Simulation summary

With r2SCAN+rVV10, we obtain for a (110)-oriented surface of NiMnN2 (No. 122) (d_slab = 6.0 Å) a near-Fermi-level density of states (DOS, window half-width ≈ 0.2 eV) of 0.538 states/eV per atom.
Calculations on a (110)-oriented surface of Y2MgCa (No. 123) (d_slab = 7.9 Å) with DFT-PBEsol yield a near-Fermi-level density of states (DOS, window half-width ≈ 0.2 eV) of 1.534 states/eV per atom.
With r2SCAN+SOC, we obtain for CaLa2Ru (C2/m) a near-Fermi-level density of states (DOS, window half-width ≈ 0.2 eV) of 0.730 states/eV per atom.
With DFT (r2SCAN), we obtain for a (110)-oriented surface of Al4Pd5Mg (No. 123) (d_slab = 4.3 Å) (remark: doubtful) a near-Fermi-level density of states (DOS, window half-width ≈ 0.2 eV) of 0.423 states/eV per atom.
With DFT (r2SCAN), we obtain for Zr4N5 (No. 87) a near-Fermi-level density of states (DOS, window half-width ≈ 0.2 eV) of 0.190 states/eV per atom.
Calculations on a (11-20)-oriented surface of Ni2Co3Ru2 (No. 160) (d_slab = 3.8 Å) with DFT (r2SCAN) yield a near-Fermi-level density of states (DOS, window half-width ≈ 0.2 eV) of 1.057 states/eV per atom, a spin polarization near EF of -41.87 % and a largest atomic spin magnetic moment of 2.167 μB.
With DFT (r2SCAN), we obtain for a (11-20)-oriented surface of GaPdO2 (No. 166) (d_slab = 7.3 Å) a near-Fermi-level density of states (DOS, window half-width ≈ 0.2 eV) of 0.155 states/eV per atom.
With DFT (r2SCAN), we obtain for the (11-20) surface of AgCu3Al3 (R3m) (6.9 Å film) a near-Fermi-level density of states (DOS, window half-width ≈ 0.2 eV) of 0.345 states/eV per atom.
With DFT-PBEsol, we obtain for a (100)-oriented surface of VNb2HfC4 (No. 139) (d_slab = 4.4 Å) a near-Fermi-level density of states (DOS, window half-width ≈ 0.2 eV) of 0.429 states/eV per atom.
With hybrid DFT (HSE06), we obtain for a (110)-oriented surface of CuPt (No. 26) (d_slab = 4.5 Å) (remark: doubtful) a near-Fermi-level density of states (DOS, window half-width ≈ 0.2 eV) of 0.317 states/eV per atom.
With DFT (r2SCAN), we obtain for MoTa3 (No. 225) a near-Fermi-level density of states (DOS, window half-width ≈ 0.2 eV) of 1.041 states/eV per atom and a Fermi-surface average of vF of 6.209 10⁵ m/s.
Calculations on a (100) film of BaCoSi2 (about 10 Å thick (on the ordered crystal's own axes), with Sr for the outermost Ba) with DFT-PBEsol yield a near-Fermi-level density of states (DOS, window half-width ≈ 0.2 eV) of 0.789 states/eV per atom.
With DFT-PBEsol, we obtain for a (100)-oriented surface of Cu7Rh3 (No. 12) (d_slab = 12.9 Å) (remark: doubtful) a near-Fermi-level density of states (DOS, window half-width ≈ 0.2 eV) of 1.074 states/eV per atom.
With vdW-DF2, we obtain for a (11-20)-oriented surface of hcp Sn (No. 194) (d_slab = 10.1 Å) (remark: doubtful) a near-Fermi-level density of states (DOS, window half-width ≈ 0.2 eV) of 0.582 states/eV per atom.
With DFT-PBEsol, we obtain for a (11-20)-oriented surface of ZnRhTi (No. 164) (d_slab = 4.3 Å) (remark: doubtful: the average over energy may be far from the value at the Fermi level itself, and can even change the other way) a near-Fermi-level density of states (DOS, window half-width ≈ 0.2 eV) of 0.829 states/eV per atom.
Calculations on a film, in (100) orientation, of CuPtZr4 (about 10 Å thick, with hafnium in place of the outermost zirconium) with MS-B86bl yield a near-Fermi-level density of states (DOS, window half-width ≈ 0.2 eV) of 1.057 states/eV per atom.
With hybrid DFT (HSE06), we obtain for SrAg3Ga (I4mm) a near-Fermi-level density of states (DOS, window half-width ≈ 0.2 eV) of 0.397 states/eV per atom.
With DFT-PBEsol, we obtain for a (110)-oriented surface of ReEuBa2O6 (No. 225) (d_slab = 11.9 Å) (remark: not the ground state) a near-Fermi-level density of states (DOS, window half-width ≈ 0.2 eV) of 0.576 states/eV per atom, a spin polarization near EF of 36.11 % and a largest atomic spin magnetic moment of 6.411 μB.
Calculations on a film, in (001) orientation, of AlCu2 (about 11 Å thick, with indium in place of the outermost aluminum) with DFT (r2SCAN) yield a near-Fermi-level density of states (DOS, window half-width ≈ 0.2 eV) of 0.345 states/eV per atom.
With BEEF-vdW, we obtain for a (11-20)-oriented surface of AlCrZrC (No. 187) (d_slab = 7.7 Å) (remark: doubtful) a near-Fermi-level density of states (DOS, window half-width ≈ 0.2 eV) of 0.645 states/eV per atom, a spin polarization near EF of 9.79 % and a largest atomic spin magnetic moment of 1.992 μB.
With DFT (LDA), we obtain for a (110)-oriented surface of CoIrGe2 (No. 225) (d_slab = 6.3 Å) a near-Fermi-level density of states (DOS, window half-width ≈ 0.2 eV) of 0.821 states/eV per atom, a spin polarization near EF of -3.52 % and a largest atomic spin magnetic moment of 0.286 μB.
Calculations on the (100) surface of Ba2IrO4 (I4/mmm) (4.0 Å film) with hybrid DFT (HSE06) yield a near-Fermi-level density of states (DOS, window half-width ≈ 0.2 eV) of 0.289 states/eV per atom.
Calculations on a (100)-oriented surface of CuNiRhTa (No. 119) (d_slab = 7.6 Å) with rMS-RPBEl yield a near-Fermi-level density of states (DOS, window half-width ≈ 0.2 eV) of 0.849 states/eV per atom.
With r2SCAN+SOC, we obtain for ordered SrMg0.5Zn0.5 (No. 123) a near-Fermi-level density of states (DOS, window half-width ≈ 0.2 eV) of 0.753 states/eV per atom and a Fermi-surface average of vF of 4.540 10⁵ m/s.